First-principles data

Compound, Case, Functional, Remark, Bond distance of the new H-Si bond in the product state [Å]
otherwise clean silicon (001)-(2×1) surface, "reaction C2H5* → H* + C2H4(g) (β-hydride elimination; the group's β H atom goes to a surface Si atom that is two bonds from its site) at the two atoms of one dimer (Si-C2H5 and Si-H), 2.36 nm² cell", r²SCAN+rVV10, "a state with two lone dangling bonds may have a lower, spin-polarized form", 1.49